First-principles data

[PET-MAD-S 1.6 (machine-learned potential)] PbHgSSe (No. 160): elastic constant C11 = 68.42 GPa, elastic constant C12 = 57.16 GPa, elastic constant C13 = 41.52 GPa, elastic constant C33 = 81.63 GPa, elastic constant C44 = -1.17 GPa
[SevenNet-l3i5 (machine-learned potential)] SrCd2CO (P3m1): elastic constant C11 = 82.12 GPa, elastic constant C12 = 68.55 GPa, elastic constant C13 = 37.42 GPa, elastic constant C33 = 90.79 GPa, elastic constant C44 = -47.62 GPa
[PBEsol] NbKSe₃ (No. 160) (remark: doubtful: the cell is unstable against strain in DFT): elastic constant C11 = 65.69 GPa, elastic constant C12 = 41.47 GPa, elastic constant C13 = 28.17 GPa, elastic constant C33 = 58.28 GPa, elastic constant C44 = -14.04 GPa
[PET-MAD-S 1.6 (machine-learned potential)] RuLuB (No. 189): elastic constant C11 = 181.3 GPa, elastic constant C12 = 184.1 GPa, elastic constant C13 = 95.69 GPa, elastic constant C33 = 283.8 GPa, elastic constant C44 = 103.3 GPa